{"compound": "rhombohedral MnPd₁₂Cu₆", "space_group": "R3̄, no. 148", "method": "r2SCAN", "volume [Å³/atom]": 13.9}